First-principles data

In2AlGa5P6Sb2 (space group Cm) by vdW-DF2 (remark: doubtful: it includes the strain energy of another functional's geometry) => energy of mixing from InGa3P3Sb and InAl3P3Sb in the P3m1 structure 10.40 meV/atom